{"formula": "unsupported 6-cation-layer HfO2 (-111) slab cleaved from the monoclinic P21/c phase", "case": "bare, doped with 1 Ta for Hf and 1 N for O per 44 Å² cell, dopants in the second cation layer", "xc": "LDA on r2SCAN+rVV10 geometries", "remark": "the same calculation in r2SCAN+rVV10 missed its lab check", "segregation energy from the film's middle (negative if favorable) [eV per Ta]": -0.231}